Calculated properties

Within rev-vdW-DF2//r2SCAN+rVV10, the reaction O-Ga(NMe2)2* + H → O-Ga(NMe2)* + HNMe2 (ligand's removal by a hydrogen atom; following O-H* + Ga(NMe2)3 → O-Ga(NMe2)2* + HNMe2; the grafted Ga is bonded to one O and one OH of the surface) on α-cristobalite SiO2(101) with 4.9 single Si-OH groups per nm² (1.63 nm² cell) (remark: not checked against measurements; the saddle may be that of another motion) is found to have an activation energy from the adsorbed state of 0.11 eV, a saddle-point energy relative to the separated reactants of 0.01 eV, a ΔE‡_rev (adsorbed products) of 1.92 eV and a max(E_j − E_i) over all states i and later states j of the reaction path, including the desorbed state of 0.85 eV. Within HSE06-D3(BJ)//r2SCAN+rVV10, the etch step (*N)2(*NH)Si(OH) + H2O(g) → (*N)(*NH)Si(OH)2 + *NH (H2O breaking the Si-N back bond (to *N)) on non-crystalline Si3N4 with surface concentrations [NH2] = 4.3 nm⁻² and [NH] = 4.3 nm⁻² (at the Si that starts bonded to O at 1.64, N at 1.71, N at 1.79 and N at 1.86 Å, whose 1.86 Å bond breaks, 1.16 nm² cell) (remark: r2SCAN+rVV10 missed its lab check on barriers; a higher saddle may lie on the way; its edge-sharing tetrahedra may be unusually reactive; one patch of a glass that a learned potential made; one site of one small amorphous model; the surface is metastable, as it has a lower form) is found to have an activation energy from the adsorbed state of 1.65 eV, a relative TS energy (separated reactants = 0) of 0.91 eV and a reverse barrier height of 2.76 eV. The reaction H2O(g) → OH* + H* (dissociative adsorption; OH goes to the Ga atom and H to the As atom) at a threefold atom at the trench's edge and the dimer atom that it bears (bare Ga and bare As) on clean GaAs(001)-β2(2×4) (2.55 nm² cell) was studied in HSE06-D3(BJ)//r2SCAN+rVV10 (remark: r2SCAN+rVV10 missed its lab check on barriers), where its activation energy from the adsorbed state equals 1.34 eV, its saddle-point energy relative to the separated reactants equals 0.51 eV and its activation energy of the reverse reaction equals 1.08 eV. Within rev-vdW-DF2//r2SCAN+rVV10, the reaction O-H* + O-AlMe(OiPr)* → (O)2Al(OiPr)* + CH4 (later ligand exchange; following O-H* + AlMe2(OiPr) → O-AlMe(OiPr)* + CH4; the grafted Al is bonded to one O and one OH of the surface) on Si(100)-(2×1), with one OH and one H on each dimer, and every OH on the same side of the row (1.18 nm² cell) (remark: r2SCAN+rVV10 missed its lab check on barriers) is found to have a barrier height ΔE‡ of 0.79 eV and an E_a,rev, largest minimum-to-saddle rise of 1.26 eV. Within RPBE//r2SCAN+rVV10, the reaction AlCl2* → AlCl* + Cl* (decomposition of an adsorbed fragment; the group's Cl moves to a surface Ge atom that is bonded to its site, and its Al atom bonds to a surface Ge atom that is two bonds from its site) at neighbouring atoms of two dimers in one row (Ge-AlCl2 and Ge-Cl) on clean Ge(001)-(2×1) apart from the reaction site (2.56 nm² cell) (remark: r2SCAN+rVV10 missed its lab check on barriers; a higher saddle may lie on the way; a state with two lone dangling bonds may have a lower, spin-polarized form; the surface rearranged as it relaxed) is found to have an E_act of 1.28 eV and an activation energy of the reverse reaction of 0.08 eV. Within ωB97M-V//r2SCAN+rVV10 with a CCSD(T) cluster correction, the reaction NH3(g) → NH2* + H* (dissociative adsorption) at the two atoms of one dimer (bare C and bare C) on otherwise H-terminated diamond(001)-(2×1) surface (1.01 nm² cell) (remark: r2SCAN+rVV10 missed its lab check on barriers) is found to have an activation energy from the adsorbed state of 0.79 eV, a saddle-point energy relative to the separated reactants of 0.56 eV and an activation energy of the reverse reaction of 3.39 eV. The reaction O-H* + O-Ta(OH)4* → (O)2Ta(OH)3* + H2O (condensation; following O-H* + TaCl5 → O-TaCl4* + HCl and then O-TaCl4* + H2O → O-TaCl3(OH)* + HCl and then O-TaCl3(OH)* + H2O → O-TaCl2(OH)2* + HCl and then O-TaCl2(OH)2* + H2O → O-TaCl(OH)3* + HCl and then O-TaCl(OH)3* + H2O → O-Ta(OH)4* + HCl; the grafted Ta is bonded to one O and two OH of the surface) on hydroxylated α-Al2O3(0001) surface bearing 15.3 bridging OH per nm² (1.37 nm² cell) was studied in r2SCAN+rVV10 (remark: not checked against measurements), where its barrier height ΔE‡ equals 0.51 eV, its ΔE‡_rev (adsorbed products → TS) equals 0.09 eV and its overall barrier E_b (biggest climb from any state to a downstream state, up to and including desorption) equals 0.85 eV. Within r2SCAN+rVV10, the reaction AsH2* → AsH* + H* (decomposition of an adsorbed fragment; the group's H moves to a surface Ge atom that is two bonds from its site, and its As atom bonds to a surface Ge atom that is two bonds from its site) at the two atoms of one dimer (Ge-AsH2 and Ge-H) on Ge-terminated Si(001)-(2×1), clean apart from the reaction site, with Ge as the top atomic layer (2.36 nm² cell) (remark: this method missed its lab check on barriers; a bare dimer is flat rather than buckled in some state; a spin crossing wasn't calculated; a state with two lone dangling bonds may have a lower, spin-polarized form; its electronic state is in doubt) is found to have an E_act of 0.83 eV and an activation energy of the reverse reaction of 0.85 eV. The reaction H2(g) + CH3* → H* + CH4(g) (exchange with a surface group; the molecule's H atom bonds to the surface group's C atom, and the rest of the molecule stays on the surface) at a surface Al atom on otherwise uncovered (110) surface of AlAs (a neighbouring As bears H, 1.36 nm² cell) was studied in r2SCAN+rVV10 (remark: not checked against measurements), where its activation energy from the adsorbed state equals 1.12 eV, its saddle-point energy relative to the separated reactants equals 1.00 eV, its ΔE‡_rev (adsorbed products) equals 1.12 eV and its max(E_j − E_i) over all states i and later states j of the reaction path, including the desorbed state equals 1.12 eV. Within HSE06-D3(BJ)//r2SCAN+rVV10, the reaction O-H* + O-Zr(C5H5)(NMe2)2* → (O)2Zr(C5H5)(NMe2)* + HNMe2 (later ligand exchange; following O-H* + ZrCp(NMe2)3 → O-Zr(C5H5)(NMe2)2* + HNMe2; the grafted Zr is bonded to two O of the surface) on m-HfO2(-111) surface with mixed hydroxylation, 2.3 bridging and 2.3 terminal OH per nm² (1.31 nm² cell) (remark: r2SCAN+rVV10 missed its lab check on barriers; a higher saddle may lie on the way) is found to have an E_act of 1.31 eV, a ΔE‡_rev (adsorbed products) of 0.44 eV and a max(E_j − E_i) over all states i and later states j of the reaction path, including the desorbed state of 1.43 eV. The etch step *RuO2Cl + *Cl → RuO2Cl2(g) (the Ru is an adatom, and takes Cl from the terrace) on Ru(10-10) with a terrace Cl coverage of 1.1 nm⁻² (0.92 nm² cell) was studied in RPBE//r2SCAN+rVV10 (remark: not checked against measurements; its electronic state is in doubt; r2SCAN+rVV10's magnetism here may be an artefact), where its E_act equals 0.53 eV, its barrier for the reverse step, starting from the adsorbed products equals 0.01 eV and its largest cumulative energy rise from any state to a later one on the reaction and desorption pathway equals 5.73 eV. Within ωB97M-V//r2SCAN+rVV10, the ligand transfer F* + TiCl4 → Cl* + TiFCl3, which hands Cl to the added Al atom (originally bonded to 5 F; already with 2 Cl in place of as many F) on α-AlF3(01-12) with one added AlF3 unit (1.92 nm² cell) (remark: r2SCAN+rVV10 missed its lab check on barriers; a higher saddle may lie on the way; a lower path may exist; other bonds change too; the barrier may be largely the molecule's release from another site) is found to have an activation energy from the adsorbed state of 0.84 eV, a transition-state energy vs. reactants at infinite separation of -0.79 eV and a barrier for the reverse step, starting from the adsorbed products of 0.42 eV.